| formula | space group | method | result | expt. |
|---|---|---|---|---|
| Sm2Pd3Si5 | Ibam | r²SCAN | ρ 7.33 g cm⁻³; energy relative to competing phases -2 meV per atom; Fermi-level density of states 0.23 per eV per atom | - |
| orthorhombic intermetallic Nb₂Ru₃Zn | Cmmm, no. 65 | r²SCAN | ρ 10.25 g cm⁻³; energy relative to competing phases 3 meV per atom; cohesive energy 5.89 eV/atom; Fermi-level density of states 0.23 per eV per atom | - |
| hexagonal strontium copper silicide (SrCu₃Si₂) | P6/mmm, no. 191 | r²SCAN | ρ 5.77 g cm⁻³; energy relative to competing phases 184 meV per atom; cohesive energy 3.95 eV/atom; Fermi-level density of states 0.36 per eV per atom | - |
| Ti₂AlC MAX phase | P6₃/mmc, no. 194 | r²SCAN | ρ 4.04 g cm⁻³; energy relative to competing phases -13 meV per atom; cohesive energy 5.94 eV/atom; Fermi-level density of states 0.31 per eV per atom | density 4.11 g/cm³ |
| hexagonal cesium magnesium iodide (CsMgI₃) | P6₃/mmc, no. 194 | r2SCAN+rVV10 | ρ 4.45 g cm⁻³; energy relative to competing phases -16 meV per atom; cohesive energy 2.85 eV/atom | - |
| trigonal La₃P₂Te | P3̄m1, no. 164 | r²SCAN | ρ 5.62 g cm⁻³; energy relative to competing phases -13 meV per atom; cohesive energy 5.38 eV/atom; Fermi-level density of states 0.27 per eV per atom | - |
| DyP | Fm-3m | r2SCAN+rVV10 | ρ 7.14 g cm⁻³; energy relative to competing phases -273 meV per atom; Fermi-level density of states 0.08 per eV per atom | density 7.107 g/cm³ (X-ray) |
| monoclinic intermetallic Zr₂RhCu | P2₁/m, no. 11 | r2SCAN+rVV10 | ρ 8.17 g cm⁻³; energy relative to competing phases -10 meV per atom; cohesive energy 5.98 eV/atom; Fermi-level density of states 0.54 per eV per atom | - |
| tetragonal lithium lanthanum niobium oxide (Li₂LaNb₂O₇) | I4/mmm, no. 139 | r²SCAN | ρ 5.21 g cm⁻³; energy relative to competing phases 54 meV per atom; cohesive energy 6.29 eV/atom; Fermi-level density of states 0.10 per eV per atom | - |
| HfTe4 | P4/mcc | r²SCAN | ρ 7.07 g cm⁻³; energy relative to competing phases 32 meV per atom; cohesive energy 3.67 eV/atom; Fermi-level density of states 0.15 per eV per atom | - |
| monoclinic niobium oxide (Nb₁₂O₂₉) | C2/m, no. 12 | HSE06 | ρ 4.59 g cm⁻³; energy relative to competing phases -4 meV per atom | - |
| Cd5Se4S | R3m | r²SCAN | ρ 5.37 g cm⁻³; energy relative to competing phases 6 meV per atom; cohesive energy 2.61 eV/atom | - |
| orthorhombic samarium scandium oxide (SmScO₃) | Pnma, no. 62 | PBE0 | ρ 6.39 g cm⁻³; energy relative to competing phases -10 meV per atom | - |
| pyrite-type ZnSe₂ | Pa3̄, no. 205 | r²SCAN | ρ 5.91 g cm⁻³; energy relative to competing phases 135 meV per atom; cohesive energy 2.61 eV/atom | - |
| hexagonal intermetallic Sc₂MnNi₃ | P6₃/mmc, no. 194 | r²SCAN | ρ 6.26 g cm⁻³; energy relative to competing phases -12 meV per atom; cohesive energy 4.64 eV/atom; Fermi-level density of states 0.53 per eV per atom | - |
| orthorhombic manganese palladium oxide (MnPd₃O₆) | Cmmm, no. 65 | r2SCAN+U | ρ 6.99 g cm⁻³; energy relative to competing phases 13 meV per atom | - |
| orthorhombic holmium aluminum oxide (HoAlO₃) | Pnma, no. 62 | r2SCANh | ρ 7.98 g cm⁻³; energy relative to competing phases -8 meV per atom | - |
| Sn4SbSe7 | Cm | PBEsol | ρ 6.07 g cm⁻³; energy relative to competing phases 27 meV per atom; Fermi-level density of states 0.34 per eV per atom | - |
| monoclinic iron carbide (Fe₅C₂) | C2/c, no. 15 | r²SCAN | ρ 7.66 g cm⁻³; energy relative to competing phases 173 meV per atom; cohesive energy 5.33 eV/atom; Fermi-level density of states 0.46 per eV per atom | - |
| Cs2NaTbCl6 | Fm-3m | r2SCAN+rVV10 | ρ 3.62 g cm⁻³; energy relative to competing phases -29 meV per atom | - |
| tetragonal intermetallic CaZnAl₃ | I4mm, no. 107 | r²SCAN | ρ 3.15 g cm⁻³; energy relative to competing phases -23 meV per atom; cohesive energy 3.19 eV/atom; Fermi-level density of states 0.21 per eV per atom | - |
| trigonal Hf₆ON₂ | P3̄1m, no. 162 | r²SCAN | ρ 13.34 g cm⁻³; energy relative to competing phases 26 meV per atom; cohesive energy 7.16 eV/atom; Fermi-level density of states 0.45 per eV per atom | - |
| chalcopyrite CdSiAs₂ | - | r²SCAN | ρ 5.03 g cm⁻³; energy relative to competing phases -48 meV per atom; cohesive energy 3.07 eV/atom | density 5.117 g/cm³ (chalcopyrite, X-ray) |
| tetragonal magnesium zirconium nitride (MgZr₄N₅) | I4/m, no. 87 | r²SCAN | ρ 6.49 g cm⁻³; energy relative to competing phases 13 meV per atom; cohesive energy 6.66 eV/atom; Fermi-level density of states 0.21 per eV per atom | - |